Formula  Symmetry  Case  Method  Remark  Result
ordered Mg₀.₅Cd₀.₅Se₀.₅S₀.₅  I4₁md  -  PET-MAD-S 1.6 (machine-learned potential)  -  lowest ω_opt(Γ) (< 0 if imaginary) 60.74 cm⁻¹
CGe₅Si₂  Cmm2  at 16 GPa  DFT (LDA)  -  electronic density of states near the Fermi level (within about 0.2 eV) 0.040 states/eV per atom
CoGe  P6/mmm  -  r2SCAN+rVV10  -  electronic density of states near the Fermi level (within about 0.2 eV) 0.368 states/eV per atom
BMg₃N₃  P4/mmm  strained +1.2% in shear between [110] and [001]  rSCAN  -  energy difference ΔE with respect to the unstrained lattice 0.148 meV/atom; σ_shear 0.368 GPa
S₂Se₄SnZr₂  P3m1  uniaxial [112̄0] strain of -2.4%  rVV10  -  energy difference ΔE with respect to the unstrained lattice 4.853 meV/atom; uniaxial stress σ (positive in tension) -2.608 GPa
As₂Nb₅P₄Ta  Imm2  -3% biaxial strain in (001), no Poisson relaxation  DFT-PBEsol  without LO-TO splitting  highest-frequency Γ mode without LO–TO splitting 418 cm⁻¹
AgCuHgSe₄Sn  I4̄  -  hybrid DFT (HSE06)  -  calculated lowest direct bandgap 0.246 eV
LuNbS₄  P2/c  -  DFT-PBEsol  -  electron band mass 1.16 m0
AlCNbZr  P3̄m1  -  MACE-MPA-0 (machine-learned potential)  -  atomic volume 15.9 Å3/atom
Eu2Bi3  Immm  -  hybrid DFT (HSE06)  -  atomic volume 34.5 Å3/atom
NbWCN  Amm2  -  hybrid DFT (HSE06)  -  calculated band gap 0.00 eV
Al₂As₄BeSi  I4̄2m  -  AM05  doubtful  one-third of the trace of the high-frequency dielectric tensor 10.15; long-wavelength index of refraction (isotropic average) 3.186